P transport along the Σ9 (221) symmetric [1-10]-tilt grain boundary in face-centered cubic Cu / PBEsol (remark: the same calculation in r2SCAN missed its lab check) / activation enthalpy of diffusion in the [1-10] direction, including any defect formation enthalpy: 0.94 eV / activation enthalpy of diffusion in the [11-4] direction, including any defect formation enthalpy: 1.38 eV / activation energy in the easiest direction minus the bulk value: -0.70 eV / Q_gb − Q_v + E_seg (minimum over directions, E_seg < 0 for segregation): -1.27 eV